Within PBE+D3(BJ), AuCu9Ga2 (space group P3m1) (+1.6% biaxial strain in the (0001) plane, other dimensions held) (remark: doubtful) is found to have a near-Fermi-level density of states (DOS, window half-width ≈ 0.4 eV) of 0.326 states/eV per atom.